First-principles data

aluminium (Al) (space group Fm-3m), Ir randomly substituted for Al, mean over directions with stationary atoms, 2.9 defects for every 100 sites of the host lattice; PBEsol + Kubo-Greenwood; residual resistivity: 11.5 μΩ cm; residual resistivity per defect concentration: 4.0 μΩ cm per % of sites